Mn4WNb5 (space group P4/mmm), (110) surface plane, 6.5 Å film; DFT-PBEsol; calculated band-gap energy: 0.00 eV